Calculations on a single Sn adatom on bare NiAl(110) (unreacted with the surface) with RPBE (remark: the same calculation in r2SCAN+rVV10 missed its lab check) yield a single-atom adsorption strength relative to the gas-phase atom (higher = more strongly bound) of 3.13 eV.

With r2SCAN+rVV10, we obtain for a single Zn adatom on TiN(111) with 1 ML of F occupying the sites of the next N layer (unreacted with the surface) (remark: this method missed its lab check; an idealized termination) a single-atom adsorption strength relative to the gas-phase atom (higher = more strongly bound) of 0.11 eV.